At the r2SCAN molecular dynamics level, one impact of a neutral 14.3 eV Xe atom on bare Pt(111) (incident at 45° from the normal, on a line that passes 1.84 Å from Pt at the top and 1.91 Å from Pt at the top, slab at 0 K, depths below the host's highest atom, negative above it) (remark: one trajectory, not a mean) shows a potential energy gained by the system at time 251.2 fs of 3.99 eV and a potential energy gained by the system at time 292.6 fs of 3.07 eV.
According to r2SCAN molecular dynamics, the recoil ejection of Cl from the surface of Si(100)-2×1 fully covered by Cl-Si-Si-Cl dimers (kick 50° from the outward normal at a random open azimuth to the Cl atom, which has 1 Cl-Si bond to the surface and is outermost, 1.18 nm² cell at 0 K, one trajectory after a recoil of 5.899 eV) has a potential energy gained by the system at time 16.68 fs of 1.75 eV, a potential energy gained by the system at time 39.2 fs of 3.73 eV, a potential energy gained by the system at time 68.08 fs of 4.31 eV, a potential energy gained by the system at time 99.98 fs of 4.34 eV, a potential energy gained by the system at time 129.4 fs of 4.32 eV and a potential energy gained by the system at time 162.96 fs of 4.32 eV.
At the r2SCAN molecular dynamics level, the recoil ejection of HfF from the surface of fluorinated monoclinic HfO2(001), with 7.6 bridging F per nm² (kick along the outward normal to the group HfF as a whole with ligands that it shared with its neighbours, which has 4 Hf-O, 1 Hf-F and 1 F-Hf bonds to the surface and whose Hf lies 1.13 Å below the highest atom, 1.06 nm² cell at 0 K, one trajectory after a recoil of 14.26 eV) (remark: may be off, as the trajectory didn't conserve energy well) shows a potential energy gained by the system at time 15.18 fs of 1.94 eV, a potential energy gained by the system at time 31.57 fs of 3.94 eV, a potential energy gained by the system at time 49.51 fs of 5.93 eV, a potential energy gained by the system at time 69.26 fs of 8.45 eV, a potential energy gained by the system at time 98.45 fs of 9.51 eV and a potential energy gained by the system at time 137.65 fs of 9.58 eV.
At the r2SCAN molecular dynamics level, one impact of a neutral 25 eV H atom on bare W(110) surface (impact along the surface normal, target point offset 0.1 Å from the highest W, initial lateral distances 0.10 Å to top W and 1.48 Å to subsurface W (2.1 Å deep), substrate temperature 0 K, depths referenced to the highest host atom, positive inward) (remark: one trajectory, not a mean; leaves out the loss to the electrons, which may be larger) shows a potential energy gained by the system at time 5.3 fs of -2.24 eV, a potential energy gained by the system at time 6.1 fs of -1.13 eV and a potential energy gained by the system at time 46.4 fs of 0.34 eV.
According to r2SCAN molecular dynamics, the recoil ejection of O from the surface of α-cristobalite SiO2(101) with 4.9 Si-CH3 per nm² (single recoil event of 11.92 eV, O knocked outward at 0° to the surface normal, starting 2.45 Å below the highest atom, 2 O-Si bonds to the substrate, 1.63 nm² supercell at 0 K) has a potential energy gained by the system at time 78.77 fs of 9.91 eV, a potential energy gained by the system at time 102.56 fs of 9.33 eV, a potential energy gained by the system at time 127.67 fs of 9.60 eV and a potential energy gained by the system at time 151.67 fs of 10.14 eV.
At the r2SCAN molecular dynamics level, one impact of a neutral 50 eV Ar atom on initially bare Cu(111), after adding 9.1 Cl per nm² (incident along the normal, aimed at a point 0.1 Å from the middle of the widest gap between the top atoms, on a line that passes 0.09 Å from Cu 0.5 Å below the top and 1.39 Å from Cu 2.5 Å below the top, slab at 0 K, depths below the host's highest atom, negative above it) (remark: the pseudopotentials make the closest collision's repulsion too high; one trajectory, not a mean) shows a potential energy gained by the system at time 31.4 fs of 12.87 eV, a potential energy gained by the system at time 45.6 fs of 8.72 eV, a potential energy gained by the system at time 59.4 fs of 23.31 eV, a potential energy gained by the system at time 72.6 fs of 17.06 eV, a potential energy gained by the system at time 85.7 fs of 23.33 eV and a potential energy gained by the system at time 98.6 fs of 25.38 eV.
According to r2SCAN molecular dynamics, the recoil ejection of H from the surface of β-Si3N4(0001) with 6.0 Cl and 6.0 NH per nm² (5.4 eV H recoil perpendicular to and away from the surface, site 1.01 Å below the outermost atom, 1 H–N surface bond, cell area 1.50 nm², 0 K, one run) has a potential energy gained by the system at time 43.84 fs of 5.02 eV.
At the r2SCAN molecular dynamics level, the recoil ejection of O from the surface of initially bare TiN(100), then modified (N replaced by O: 8.4 per nm²) (single recoil event of 9.712 eV, O knocked outward at 0° to the surface normal, starting 0.18 Å below the highest atom, 5 O-Ti bonds to the substrate, 0.71 nm² supercell at 0 K) shows a potential energy gained by the system at time 5.03 fs of 0.50 eV, a potential energy gained by the system at time 10.28 fs of 1.71 eV, a potential energy gained by the system at time 15.07 fs of 3.17 eV, a potential energy gained by the system at time 21.73 fs of 5.04 eV, a potential energy gained by the system at time 29.98 fs of 6.47 eV and a potential energy gained by the system at time 38.29 fs of 7.34 eV.
According to r2SCAN molecular dynamics, one impact of a neutral 25 eV Ar atom on (100) face of Si$_{0.5}$Ge$_{0.5}$ with a dimer reconstruction of 2×1 periodicity and one chemisorbed chlorine per dimer atom (incident along the normal, aimed at a point 0.1 Å from the middle of the widest gap between the top atoms, on a line that passes 1.85 Å from Ge 1.2 Å below the top and 0.23 Å from Ge 2.5 Å below the top, slab at 0 K, depths below the host's highest atom, negative above it) (remark: one trajectory, not a mean) has a potential energy gained by the system at time 37.1 fs of 1.10 eV, a potential energy gained by the system at time 43.3 fs of 3.54 eV, a potential energy gained by the system at time 57.2 fs of 17.70 eV, a potential energy gained by the system at time 70.1 fs of 9.53 eV, a potential energy gained by the system at time 129.8 fs of 14.77 eV and a potential energy gained by the system at time 183.8 fs of 14.90 eV.
At the r2SCAN molecular dynamics level, one impact of a neutral 15 eV Ar atom on bare Mo(110) (incident along the normal, aimed at a point 0.1 Å from the middle of the widest gap between the top atoms, on a line that passes 1.56 Å from Mo at the top and 1.72 Å from Mo at the top, slab at 0 K, depths below the host's highest atom, negative above it) (remark: one trajectory, not a mean) shows a potential energy gained by the system at time 49.9 fs of 10.18 eV, a potential energy gained by the system at time 77.5 fs of 7.58 eV, a potential energy gained by the system at time 96.1 fs of 7.88 eV, a potential energy gained by the system at time 113.1 fs of 8.15 eV, a potential energy gained by the system at time 129.8 fs of 9.04 eV and a potential energy gained by the system at time 146.4 fs of 8.95 eV.
According to r2SCAN molecular dynamics, one impact of a neutral 48 eV Ar atom on graphite(0001) (incident along the normal, on a line that passes 0.08 Å from C at the top and 1.36 Å from C at the top, slab at 0 K, depths below the host's highest atom, negative above it) (remark: one trajectory, not a mean) has a potential energy gained by the system at time 38.5 fs of 36.20 eV, a potential energy gained by the system at time 80.7 fs of 27.02 eV, a potential energy gained by the system at time 93.7 fs of 25.62 eV, a potential energy gained by the system at time 105.2 fs of 23.52 eV, a potential energy gained by the system at time 125.3 fs of 21.43 eV and a potential energy gained by the system at time 135.3 fs of 17.22 eV.